DFT results

Calculations on gaseous NbCl5(py) (py: pyridine) with PBE0-D3(BJ) yield an electric dipole moment of 6.40 D, a HOMO level of -8.30 eV, a calculated HOMO-LUMO energy gap of 4.58 eV, a zero-point vibrational correction of 258.4 kJ/mol, a standard entropy S° at 298 K of 504 J/(mol K) and a harmonic vibrational frequency of the most intense IR band of 383 cm-1.
Calculations on gaseous C6H16Cl2GeN2 (SMILES CN(C)CC[N+](C)(C)[Ge-]([Cl])[Cl]) (from the crystal with space group P21/c, 4 formula units per primitive cell) with rev-vdW-DF2 yield a dipole moment μ of 7.73 D, a mean bond length ⟨d(Ge–Cl)⟩ of 2.310 Å and a mean bond length ⟨d(Ge–N)⟩ of 2.291 Å.
With scalar-relativistic r2SCAN, we obtain for an isolated pair of neutral Ne and Ta atoms (lowest electronic state found, positive if the Ta end is positive) a μ(R = 0.6 Å) of -5.19 D, a μ(R = 0.7 Å) of -2.55 D, a μ(R = 0.8 Å) of -2.46 D, a μ(R = 0.9 Å) of -2.74 D, a μ(R = 1 Å) of -2.63 D and a μ(R = 1.1 Å) of -2.33 D.
Calculations on gaseous In(OMe)3 with PBE0-D3(BJ) yield an electric dipole moment of 0.05 D, a HOMO level of -7.66 eV, a calculated HOMO-LUMO energy gap of 5.77 eV, a zero-point vibrational correction of 323.7 kJ/mol, a standard entropy S° at 298 K of 454 J/(mol K) and a harmonic vibrational frequency of the most intense IR band of 1103 cm-1.
Calculations on gaseous InH2(OMe) (name: dihydrido(methoxo)indium) with ωB97M-V without VV10//ωB97X-D3(BJ) yield a μ of 1.67 D.
Calculations on gaseous SiCl3CH3 with PBE0-D3(BJ) yield a dipole moment μ of 1.97 D, a HOMO energy of -9.18 eV, a calculated HOMO–LUMO energy gap of 8.76 eV, a vibrational energy at 0 K of 111.7 kJ/mol and a standard entropy S° at 298 K of 350 J/(mol K).
Calculations on the Be + Kr system (two neutral atoms in free space) (most stable electronic state found, plus sign indicates excess positive charge on the Kr side) with scalar-relativistic r2SCAN yield a μ(R = 0.35 Å) of -0.45 D, a μ(R = 0.4 Å) of -1.15 D, a μ(R = 0.45 Å) of -1.08 D, a μ(R = 0.5 Å) of -0.80 D, a μ(R = 0.6 Å) of -0.05 D and a μ(R = 0.7 Å) of 2.63 D.
With scalar-relativistic r2SCAN, we obtain for the S + Pd system (two neutral atoms in free space) (most stable electronic state found, plus sign indicates excess positive charge on the Pd side) a μ(R = 1.2 Å) of 0.56 D, a μ(R = 1.3 Å) of 1.01 D, a μ(R = 1.4 Å) of 1.33 D, a μ(R = 1.5 Å) of 1.59 D, a μ(R = 1.6 Å) of 1.82 D and a μ(R = 1.8 Å) of 2.24 D.
Calculations on gaseous Hf(NH2NH)F3 with ωB97X-D3(BJ) yield a dipole moment μ of 5.05 D.
With ωB97M-V without VV10//ωB97X-D3(BJ), we obtain for gaseous FeI2(CO)2 (name: dicarbonyldiiodoiron) (remark: a ground state's spin is unsure) a μ of 3.72 D.
Calculations on gaseous Mn(CO)4 with PBE0-D3(BJ) (remark: a ground state's spin is unsure) yield an electric dipole moment of 0.00 D, a HOMO level of -6.33 eV, a calculated HOMO-LUMO energy gap of 3.03 eV, a zero-point vibrational correction of 87.3 kJ/mol, a standard entropy S° at 298 K of 402 J/(mol K) and a harmonic vibrational frequency of the most intense IR band of 2062 cm-1.
With ωB97M-V without VV10//ωB97X-D3(BJ), we obtain for gaseous SnF2Cl2 (name: dichlorodifluorotin) a μ of 1.54 D.
Calculations on the B + In system (two neutral atoms in free space) (most stable electronic state found, plus sign indicates excess positive charge on the In side) with scalar-relativistic r2SCAN yield a μ(R = 0.4 Å) of 0.45 D, a μ(R = 0.45 Å) of -1.32 D, a μ(R = 0.5 Å) of -1.22 D, a μ(R = 0.6 Å) of -1.63 D, a μ(R = 0.7 Å) of -1.11 D and a μ(R = 0.8 Å) of -0.69 D.
Calculations on gaseous SnMe3(OH) (name: hydroxotrimethyltin) with ωB97M-V without VV10//ωB97X-D3(BJ) yield a μ of 2.13 D.
With ωB97M-V without VV10//ωB97X-D3(BJ), we obtain for gaseous SnH3(SiH3) (name: trihydrido(silyl)tin) a μ of 0.28 D.
With ωB97X-D3(BJ), we obtain for gaseous Zr(SiH3)F3 a dipole moment μ of 0.42 D.
With rev-vdW-DF2, we obtain for gaseous Ga(C7H9N)Cl3 (C7H9N has SMILES Cc1cncc(C)c1) (from the crystal with space group P-1, 2 formula units per primitive cell) a dipole moment μ of 10.10 D, a mean bond length ⟨d(Ga–Cl)⟩ of 2.168 Å and a mean bond length ⟨d(Ga–N)⟩ of 2.041 Å.
Calculations on gaseous IrH(SiHCl2)(EtCp) with ωB97X-D3(BJ) yield a dipole moment μ of 3.19 D.
Calculations on gaseous AlO2 (name: aluminium dioxide) with ωB97M-V without VV10//ωB97X-D3(BJ) yield a μ of 3.38 D.
With PBE0-D3(BJ), we obtain for gaseous Sb(NiPr2)3 an electric dipole moment of 0.37 D, a HOMO level of -5.38 eV, a calculated HOMO-LUMO energy gap of 5.16 eV, a zero-point vibrational correction of 1535.6 kJ/mol, a standard entropy S° at 298 K of 782 J/(mol K) and a harmonic vibrational frequency of the most intense IR band of 3112 cm-1.
With scalar-relativistic r2SCAN, we obtain for the N + Ir system (two neutral atoms in free space) (most stable electronic state found, plus sign indicates excess positive charge on the Ir side) a μ(R = 0.5 Å) of 0.46 D, a μ(R = 0.6 Å) of -2.84 D, a μ(R = 0.7 Å) of -6.13 D, a μ(R = 0.8 Å) of -4.83 D, a μ(R = 0.9 Å) of -3.71 D and a μ(R = 1 Å) of -2.63 D.
With scalar-relativistic r2SCAN, we obtain for an isolated pair of neutral Zr and In atoms (lowest electronic state found, positive if the In end is positive) a μ(R = 2.2 Å) of -1.97 D, a μ(R = 2.4 Å) of -2.32 D and a μ(R = 2.6 Å) of -2.51 D.
With PBE0-D3(BJ), we obtain for gaseous In(OiPr)3 an electric dipole moment of 0.01 D, a HOMO level of -7.49 eV, a calculated HOMO-LUMO energy gap of 6.14 eV, a zero-point vibrational correction of 769.6 kJ/mol, a standard entropy S° at 298 K of 569 J/(mol K) and a harmonic vibrational frequency of the most intense IR band of 1162 cm-1.
Calculations on gaseous In(tBu)Cl2 with PBE0-D3(BJ) yield an electric dipole moment of 4.48 D, a HOMO level of -7.62 eV, a calculated HOMO-LUMO energy gap of 5.89 eV, a zero-point vibrational correction of 322.2 kJ/mol, a standard entropy S° at 298 K of 443 J/(mol K) and a harmonic vibrational frequency of the most intense IR band of 3010 cm-1.
Calculations on gaseous CH3CH2SCH3 with ωB97X-D3(BJ) yield a dipole moment μ of 1.68 D.
With PBE0-D3(BJ), we obtain for gaseous [Mo(OMe)5]2 (remark: a ground state's spin is unsure) an electric dipole moment of 0.00 D, a HOMO level of -5.67 eV, a calculated HOMO-LUMO energy gap of 3.64 eV, a zero-point vibrational correction of 1108.1 kJ/mol, a standard entropy S° at 298 K of 883 J/(mol K) and a harmonic vibrational frequency of the most intense IR band of 519 cm-1.
With scalar-relativistic r2SCAN, we obtain for the Sc + Ni system (two neutral atoms in free space) (most stable electronic state found, plus sign indicates excess positive charge on the Ni side) a μ(R = 0.5 Å) of -2.00 D, a μ(R = 0.6 Å) of -1.51 D, a μ(R = 0.7 Å) of -3.07 D, a μ(R = 0.8 Å) of -3.82 D, a μ(R = 0.9 Å) of -4.29 D and a μ(R = 1 Å) of -4.54 D.
With PBE0-D3(BJ), we obtain for gaseous La(NiPr2)3 an electric dipole moment of 0.03 D, a HOMO level of -5.06 eV, a calculated HOMO-LUMO energy gap of 4.60 eV, a zero-point vibrational correction of 1518.5 kJ/mol, a standard entropy S° at 298 K of 812 J/(mol K) and a harmonic vibrational frequency of the most intense IR band of 3120 cm-1.
Calculations on gaseous YMe2 (name: dimethylyttrium) with ωB97M-V without VV10//ωB97X-D3(BJ) yield a μ of 2.12 D.
With ωB97M-V without VV10//ωB97X-D3(BJ), we obtain for gaseous HONO (name: nitrous acid) a μ of 1.52 D and a static electronic polarizability (αxx + αyy + αzz)/3 of 3.02 Å³.
With PBE0-D3(BJ), we obtain for gaseous NiCl2(cod) (cod: 1,5-cyclooctadiene) (remark: a ground state's spin is unsure) an electric dipole moment of 7.26 D, a HOMO level of -7.32 eV, a calculated HOMO-LUMO energy gap of 4.44 eV, a zero-point vibrational correction of 488.7 kJ/mol, a standard entropy S° at 298 K of 463 J/(mol K) and a harmonic vibrational frequency of the most intense IR band of 387 cm-1.
With scalar-relativistic r2SCAN, we obtain for an isolated pair of neutral Te and Bi atoms (lowest electronic state found, positive if the Bi end is positive) a μ(R = 0.9 Å) of -0.58 D, a μ(R = 1 Å) of -0.26 D, a μ(R = 1.1 Å) of -0.56 D, a μ(R = 1.2 Å) of -0.57 D, a μ(R = 1.3 Å) of -0.54 D and a μ(R = 1.4 Å) of -0.52 D.